Simulation summary

An ordered alloy formed by replacing 1 out of every 16 Ru atoms with Co in Ru (P6<sub>3</sub>/mmc) (neutral Ru15Co cell of symmetry P-6m2, in tension along [0001], other stresses relaxed) was studied in r²SCAN, where its transverse strain perpendicular to the loading direction and to [2-1-10] at 10% tensile strain equals -1.7 % and its transverse strain perpendicular to the loading direction and to [2-1-10] at 12.5% tensile strain equals -2.1 %.